Calculated properties

DFT-r2SCAN predicts that LaAu₄GaAl₈ (I4/mmm) has a colour CIELAB (L*) of 71, a colour CIELAB (a*) of 1, a colour CIELAB (b*) of -4 and a colour CIELAB (C*) of 4.
DFT-r2SCAN predicts that Ca₂YCu₉ (P6₃/mmc) has a colour CIELAB (L*) of 83, a colour CIELAB (a*) of 1, a colour CIELAB (b*) of 8 and a colour CIELAB (C*) of 8.
r2SCAN+rVV10 gives La₂BiS (R3̄m) a colour CIELAB (L*) of 64, a colour CIELAB (a*) of -7, a colour CIELAB (b*) of -2 and a colour CIELAB (C*) of 7.
DFT-r2SCAN gives Ca₃Pd₂Al₉ (Immm) a colour CIELAB (L*) of 80, a colour CIELAB (a*) of 2, a colour CIELAB (b*) of 1 and a colour CIELAB (C*) of 2.
DFT-r2SCAN predicts that Rh₅Ga₂Si (Pbam) has a colour CIELAB (L*) of 83, a colour CIELAB (a*) of -2, a colour CIELAB (b*) of 3 and a colour CIELAB (C*) of 4.
DFT-r2SCAN predicts that SrAu₅Si₂ (Immm) has a colour CIELAB (L*) of 80, a colour CIELAB (a*) of 0.00, a colour CIELAB (b*) of 11 and a colour CIELAB (C*) of 11.
DFT-r2SCAN predicts that Pt₂GaBi (P2₁/m) has a colour CIELAB (L*) of 82, a colour CIELAB (a*) of 1, a colour CIELAB (b*) of 4 and a colour CIELAB (C*) of 4.
r2SCAN+rVV10 predicts that Ba₂IrPdN (P4/mmm) has a colour CIELAB (L*) of 74, a colour CIELAB (a*) of 1, a colour CIELAB (b*) of -4 and a colour CIELAB (C*) of 4.
DFT-r2SCAN predicts that Hf₂PdAu₆ (C2/m) has a colour CIELAB (L*) of 76, a colour CIELAB (a*) of 1, a colour CIELAB (b*) of 2 and a colour CIELAB (C*) of 2.
DFT-r2SCAN gives RuZn₂ (I4₁/amd) a colour CIELAB (L*) of 73, a colour CIELAB (a*) of 1, a colour CIELAB (b*) of -4 and a colour CIELAB (C*) of 4.
DFT-r2SCAN gives La6Ag5Sn (Immm) a colour CIELAB (L*) of 76, a colour CIELAB (a*) of 4, a colour CIELAB (b*) of 6 and a colour CIELAB (C*) of 7.
DFT-r2SCAN predicts that Ca₂Au₆Al₃ (R3̄c) has a colour CIELAB (L*) of 82, a colour CIELAB (a*) of 1, a colour CIELAB (b*) of 7 and a colour CIELAB (C*) of 7.
r2SCAN+rVV10 predicts that BaScAu₂Sb₂ (P3̄m1) has a colour CIELAB (L*) of 74, a colour CIELAB (a*) of 2, a colour CIELAB (b*) of 4 and a colour CIELAB (C*) of 4.
DFT-r2SCAN gives HfZrC (C2/m) a colour CIELAB (L*) of 67, a colour CIELAB (a*) of 10, a colour CIELAB (b*) of 2 and a colour CIELAB (C*) of 10.
DFT-r2SCAN gives TiNiB₃ (Cmcm) a colour CIELAB (L*) of 78, a colour CIELAB (a*) of -1, a colour CIELAB (b*) of 4 and a colour CIELAB (C*) of 5.
DFT-r2SCAN gives MgAg₂Cd (Fm3̄m) a colour CIELAB (L*) of 77, a colour CIELAB (a*) of 12, a colour CIELAB (b*) of -14 and a colour CIELAB (C*) of 18.
DFT-r2SCAN gives Sc₂Pd₂Si (C2/c) a colour CIELAB (L*) of 76, a colour CIELAB (a*) of 2, a colour CIELAB (b*) of 8 and a colour CIELAB (C*) of 9.
DFT-r2SCAN gives Zr₃Rh₅ (Cmcm) a colour CIELAB (L*) of 78, a colour CIELAB (a*) of 2, a colour CIELAB (b*) of -1 and a colour CIELAB (C*) of 2.
DFT-r2SCAN predicts that LaZn₄Si₃ (P4/mmm) has a colour CIELAB (L*) of 80, a colour CIELAB (a*) of 2, a colour CIELAB (b*) of -1 and a colour CIELAB (C*) of 2.
DFT-r2SCAN predicts that Mg₅ZrAg₆ (Immm) has a colour CIELAB (L*) of 87, a colour CIELAB (a*) of 2, a colour CIELAB (b*) of -1 and a colour CIELAB (C*) of 2.
r2SCAN+rVV10 predicts that CuTaNbS₄ (P3m1) has a colour CIELAB (L*) of 65, a colour CIELAB (a*) of 2, a colour CIELAB (b*) of 0.00 and a colour CIELAB (C*) of 2.
DFT-r2SCAN predicts that Ba₇Pd₂In₂ (Cmmm) has a colour CIELAB (L*) of 70, a colour CIELAB (a*) of 4, a colour CIELAB (b*) of 3 and a colour CIELAB (C*) of 4.
DFT-r2SCAN gives Zr₂SnGeTe₂ (P4̄m2) a colour CIELAB (L*) of 75, a colour CIELAB (a*) of 0.00, a colour CIELAB (b*) of 1 and a colour CIELAB (C*) of 1.
DFT-r2SCAN predicts that Ba2Pt2Cu (Immm) has a colour CIELAB (L*) of 71, a colour CIELAB (a*) of 3, a colour CIELAB (b*) of 1 and a colour CIELAB (C*) of 3.
DFT-r2SCAN gives CaIrInSn (Amm2) a colour CIELAB (L*) of 73, a colour CIELAB (a*) of 3, a colour CIELAB (b*) of 2 and a colour CIELAB (C*) of 4.
DFT-r2SCAN gives BaMgZnSi2 (I-4m2) a colour CIELAB (L*) of 76, a colour CIELAB (a*) of -2, a colour CIELAB (b*) of -2 and a colour CIELAB (C*) of 3.
DFT-r2SCAN predicts that SrNiPd₂Ga₄ (R3̄m) has a colour CIELAB (L*) of 77, a colour CIELAB (a*) of -1, a colour CIELAB (b*) of 6 and a colour CIELAB (C*) of 7.
DFT-r2SCAN predicts that Ti₂CuGa (P4/mmm) has a colour CIELAB (L*) of 75, a colour CIELAB (a*) of 1, a colour CIELAB (b*) of -2 and a colour CIELAB (C*) of 2.
DFT-r2SCAN predicts that Sc4Ni2RuGa (R-3m) has a colour CIELAB (L*) of 70, a colour CIELAB (a*) of -3, a colour CIELAB (b*) of -2 and a colour CIELAB (C*) of 4.
DFT-r2SCAN gives Ag₅Zn₇ (C2/m) a colour CIELAB (L*) of 88, a colour CIELAB (a*) of 0.00, a colour CIELAB (b*) of 1 and a colour CIELAB (C*) of 1.
DFT-r2SCAN predicts that La₃Au₂In (P4/mmm) has a colour CIELAB (L*) of 83, a colour CIELAB (a*) of -3, a colour CIELAB (b*) of 7 and a colour CIELAB (C*) of 8.
DFT-r2SCAN predicts that W₆B₄C (Pbam) has a colour CIELAB (L*) of 82, a colour CIELAB (a*) of 0.00, a colour CIELAB (b*) of 3 and a colour CIELAB (C*) of 3.